Computed values

RhLa in P63/mmc; r2SCAN meta-GGA; La 5d orbital occupancy per atom 2.1; mean energy of the filled lanthanum 5d states measured from the Fermi level -2.29 eV; La 4f orbital occupancy per atom 0.2; mean energy of the filled lanthanum 4f states measured from the Fermi level -2.06 eV; Rh 4d orbital occupancy per atom 8.4; mean energy of the filled rhodium 4d states measured from the Fermi level -2.33 eV
Li6H5F in C2/m; r2SCAN meta-GGA; H 1s orbital occupancy per atom 1.6; mean energy of the filled hydrogen 1s states measured from the valence band edge -1.78 eV; F 2p orbital occupancy per atom 5.8; mean energy of the filled fluorine 2p states measured from the valence band edge -5.36 eV